Simulation summary

r2SCAN+rVV10 run on a shorted capacitor of tetragonal (P4mm) BaTiO3 (001) on SrO-ended SrRuO3(001) and under Pt(001), 17 cation planes thick, ending in TiO2, cubic perovskite SrRuO3 and fcc Pt strained to fit the film, abrupt single-domain model, polarized away from the top interface, reached by spontaneous reversal from the opposite polarity, at the interface that the polarization points toward (remark: not checked against measurements) finished: areal density of contacts from the film's Ti to the electrode's Sr = 25.4 per nm², shortest length of contacts from the film's Ti to the electrode's Sr = 3.41 Å, mean length of contacts from the film's Ti to the electrode's Sr = 3.41 Å, areal density of contacts from the film's Ba to the electrode's Sr = 6.4 per nm², shortest length of contacts from the film's Ba to the electrode's Sr = 3.99 Å, mean length of contacts from the film's Ba to the electrode's Sr = 3.99 Å